DFT results

- transition state of the gas-phase silylation W((CH3)3CN)2(N(CH3)2)2 + SiH4 → W((CH3)3CN)2(N(CH3)2)(SiH3) + HN(CH3)2, singlet PES: ωB97X-D3(BJ) breaking tungsten–nitrogen bond distance 2.11 Å, W–N Mayer BO (bond being broken) 0.66, breaking hydrogen–silicon bond distance 2.00 Å, H–Si Mayer BO (bond being broken) 0.55, length of the forming W–Si bond 3.69 Å, Mayer bond order (MBO) of the W–Si bond being formed 0.22